Calculated properties

Al₂Pd₅ScY₂ (P4/mbm) by DFT-r2SCAN -> density of states at the Fermi level 0.61 per eV per atom
Ga₄CuIr₃ (I4/mmm) by DFT-r2SCAN -> plasma energy 3.99 eV, vF,rms 6.45 ×10⁵ m/s, resistivity–mean free path product (ρλ) 21.8 ×10⁻¹⁶ Ω m², lowest plasma frequency ωp 3.14 eV, maximum plasma frequency 4.35 eV, ρλ along the most favorable axis 18.4 ×10⁻¹⁶ Ω m²